DFT results

## SnSSe in Cm, As_{Se} defect (site 3 of 3), dopant: As, 12.5%
DFT-PBE results
unit-cell parameter a: 13.20 Å
unit cell dimension b: 7.523 Å
cell parameter along the c axis: 7.696 Å
average distance from the impurity site to the 3 nearest atoms: 2.752 Å
volumetric strain based on volume per atom: -0.292 %

## TiRuGe, (001) slab, ≈12-Å-thick layer with the outermost Ti substituted by Si, indices in the ordered crystal's lattice basis
DFT-PBE results
density of states within about 0.2 eV of the Fermi energy: 0.480 states/eV per atom